{"formula": "pyridine adsorbed on bare WC(0001), ending in W", "case": "coverage 1.14 per nm², intact", "xc": "vdW-DF2", "remark": "the same calculation in r2SCAN+rVV10 missed its lab check", "adsorption energy E_ads (negative = exothermic) [eV]": -1.10}
{"formula": "amorphous In-Ga mixed oxide with a molar In-to-Ga ratio of 3:1", "case": "In atom (bonded to 7 O; to 6 O without the defect; 3.43 Å from the defect) at interstitial H (charge -1; as a hydroxyl; nearest metals Ga at 2.3 Å, In at 2.6 Å, In at 2.8 Å, Ga at 3.0 Å and In at 3.3 Å)", "xc": "r²SCAN", "remark": "not checked against measurements; a learned potential made the glass; the structure isn't a minimum in HSE06; it may ionize in a larger cell; metals trap two of the electrons, and in HSE06 such forms are almost never as stable as charge +1; includes a lasting rearrangement of the glass; without the cell's charged background, about 0.2 eV higher per unit of positive charge; with the core hole its sign may differ", "initial-state In 1s core-level binding energy shift relative to the In average in the defect-free film [eV]": 0.11, "initial-state ΔBE(In 1s) vs. the same atom without the defect [eV]": 0.05}
{"formula": "a 5-atom Pd cluster on θ-TaN(0001), with a full layer of NH in the places of the next N", "case": "unreacted with the surface", "xc": "GGA-PBEsol", "remark": "the same calculation in r2SCAN+rVV10 missed its lab check; a lower flat form between the capping groups may have been missed; an idealized termination", "heaped or upright minus flat-lying energy difference [eV]": -1.74}
{"formula": "amorphous InGaZnO_x (In/Ga/Zn molar ratio 2/3/1)", "case": "O atom (of a hydroxyl; neighbours Ga at 1.93 Å (which has 4 O), Ga at 2.17 Å (5 O); H at 0.971 Å; 0.97 Å from the defect) at interstitial H (charge +1; as a hydroxyl; nearest metals Ga at 2.4 Å, Ga at 2.7 Å, Ga at 2.7 Å, Ga at 3.4 Å and In at 3.5 Å)", "xc": "r2SCAN ΔSCF", "remark": "a learned potential made the glass; without the cell's charged background, about 0.2 eV higher per unit of positive charge", "O 1s BE shift vs. mean O BE of the defect-free film [eV]": 2.17}
{"formula": "hydroxylated m-ZrO2(-111) slab with 4.5 bridge-bonded OH per nm² of surface", "case": "C atom (bonded to H and 2 N; C-N 1.33 to 1.34 Å) of intact adsorbed 1,2,4-triazole, at a coverage of 0.75/nm²", "xc": "PBEsol ΔSCF on r2SCAN+rVV10 geometries", "remark": "not checked against measurements", "core-level C 1s binding-energy shift (relative to C bonded to H and 2 N in gaseous triazole, 1.32 and 1.34 Å from its heavy neighbours) [eV]": -1.06}
{"formula": "elementary step CH2CC* + * → CH2* + C2* on Al-terminated NiAl(100)", "xc": "harmonic transition-state theory on RPBE//rev-vdW-DF2", "log10(kf/s⁻¹) at 200 °C": -3.4, "log10(kf/s⁻¹) at 300 °C": -0.4, "log10(kf/s⁻¹) at 400 °C": 1.7, "common logarithm of the rate constant of the back reaction in s⁻¹ per site, at 300 °C and unit coverages": -0.2}
{"formula": "amorphous ZrO2/amorphous Al2O3 heterostructure", "case": "O atom (bonded to 3 Zr at 2.00 to 2.58 Å; 2.4 Å from the defect's centre; 5.4 Å into the amorphous ZrO2 from the other interface) at interstitial H (charge -1; 5.2 Å into the amorphous ZrO2 from the interface) in a stack", "xc": "r2SCAN ΔSCF on HSE06 geometries", "remark": "atoms' shifts narrowly missed their lab check; one small model of the interface; includes a wider rearrangement of the stack", "O 1s core-level shift (CLS) referenced to the same atom in the defect-free cell [eV]": -0.18}
{"formula": "iridium silicide IrSi", "sg": "Pnma", "case": "vacancy-mediated tantalum diffusion, substitutional on the Ir site, paired with an Ir vacancy, b < a < c setting", "xc": "PBEsol on r2SCAN geometries", "remark": "not checked against measurements", "vacancy–solute binding energy, positive for attraction [eV]": 0.21}
{"formula": "GaAs (F-43m) with a substitutional mercury concentration of 1.4×10²¹ cm⁻³ (6.25% of the gallium sublattice)", "case": "periodic neutral impurities, r2SCAN lattice of the undoped host, spin-orbit coupling neglected", "xc": "TASK on r2SCAN geometries", "remark": "not checked against measurements", "doping shift ΔEv of the lowest-energy component of the split VB edge [eV]": -0.817, "spectral weight in the lowest-energy level arising from valence band edge splitting [%]": 10, "doping-induced shift of the second-lowest sublevel of the split valence band edge [eV]": 0.262, "spectral weight carried by the second-lowest component of the split valence band maximum [%]": 87}
{"formula": "monoclinic HfO2", "case": "zirconium–sulfur defect pair (Zr_Hf–S_O), most favourable atomic arrangement for each defect charge", "xc": "HSE", "remark": "the supercell may bias an open shell's anisotropy; its two charges lie on unlike sites or axes; not checked against measurements", "(0/-1) charge transition level above the VBM at -1.5% hydrostatic volume change [eV]": 5.347, "(0/-1) charge transition level above the VBM at +1.5% hydrostatic volume change [eV]": 5.250, "(0/-1) charge transition level above the VBM at -2% biaxial strain in the (001) plane [eV]": 5.381, "(0/-1) charge transition level above the VBM at +2% biaxial strain in the (001) plane [eV]": 5.225, "CTL (0/-1) referenced to the valence band edge at -1% strain, uniaxial loading along [100] [eV]": 5.344, "CTL (0/-1) referenced to the valence band edge at +1% strain, uniaxial loading along [100] [eV]": 5.236}
{"formula": "Si0.5Ge0.5(100)(2×1) with two H per dimer (one on each atom)", "case": "etch step Cl2(g) → Cl (on the site's neighbour Ge) + Cl (on the site's own Si), with the surface's Si-Ge parted (the first reaction of Cl2 near the Si-Si back bond of (*Ge)(*GeH)(*Si)SiH), at a site with one Si that starts bonded to H at 1.49, Si at 2.36, Ge at 2.40 and Ge at 2.45 Å, 1.22 nm² cell", "xc": "r2SCAN+rVV10", "remark": "one random arrangement of the alloy", "vibrational zero-point correction to ΔE‡ with respect to the pre-reaction adsorption complex [eV]": -0.01, "ZPE(TS) − ZPE(separated reactants) [eV]": 0.00, "vibrational zero-point correction to ΔE_ads of the unreacted molecule [eV]": 0.01, "ZPE correction to ΔE_rxn (product relative to separated reactants) [eV]": 0.05}
{"formula": "amorphous In-Zn mixed oxide with a molar In-to-Zn ratio of 1:2", "case": "O atom (neighbours Zn at 1.91 Å (which has 4 O), Zn at 1.93 Å (4 O), In at 2.15 Å (5 O); 3.14 Å from the defect) at an O vacancy (charge +2; the missing O was bonded to 1 In and 3 Zn; nearest metals Zn at 2.5 Å, In at 2.8 Å, Zn at 2.9 Å, Zn at 3.0 Å and Zn at 3.1 Å), broadened by 1 eV, energy scale aligned to the experimental peak of ZnO", "xc": "r2SCAN with half a core hole", "remark": "such values missed their lab check; a learned potential made the glass", "photon energy of the 5th of 5 absorption maxima at the oxygen K edge [eV]": 544.4}